DFT results

[LAK on r²SCAN geometries] a-InGaZnO4 (low density, 5.24 g/cc), O atom (bonded to 2 Ga and 1 Zn; 2.98 Å from the defect) at an O vacancy (charge +2; the missing O was bonded to 1 In and 2 Ga; nearest metals Ga at 1.9 Å, Ga at 2.0 Å, In at 2.6 Å, In at 3.0 Å and Zn at 3.5 Å) (remark: such values missed their lab check; a learned potential made the glass): ¹⁷O quadrupole coupling C_Q (eQV_zz/h) = 6.60 MHz